{"compound": "low-density amorphous InGaZnO4 (4.75 g/cm³)", "system": "O atom (bonded to 2 Ga and 2 Zn at 1.91 to 2.10 Å), quenched sample no. 5, free of defects", "method": "LAK on r2SCAN geometries", "remark": "such values missed their lab check; a learned potential made the glass", "NQCC C_Q for ¹⁷O [MHz]": -2.85}